First-principles data

ωB97M-V//ωB97X-D3(BJ) run on neutral loss of CO on electron ionization of gaseous Mn(CO)3 (products: Mn(CO)2⁺ + CO + 2 e⁻) (remark: not checked against measurements; unsure, as CCSD(T) disagrees) finished: thermochemical threshold energy at 0 K = 7.05 eV
RPBE on r²SCAN geometries run on magnesia (Fm-3m), knocked-on magnesium atom, primary knock-on atom with 6 bonds to O, given 81 eV of kinetic energy along [-1 -0.15 0.14], 12° from head-on with a bonded neighbor, aimed 0.4 Å wide of the O atom 2.0 Å ahead, one 184-atom simulation at 0 K (remark: not checked against measurements) finished: energy stored in the relaxed damage = 9.70 eV